First-principles data

interstitial H atom near the interface of Al₂O₃ with Al₀.₂₅Ga₀.₇₅N(0001), z = 4.8 Å into the a-Al₂O₃ from interface 1, Al₀.₂₅Ga₀.₇₅N Ga face (0001) against amorphous Al₂O₃, coordination 1 O (q = +1) and 1 Al (q = -1) / HISS (remark: one site in one model; one charge is only metastable; the H stays a proton, with its electrons on the stack's own atoms; the same calculation in HSE06 missed its lab check) / +1/0 trap level above the Al₀.₂₅Ga₀.₇₅N valence band edge 5.25 eV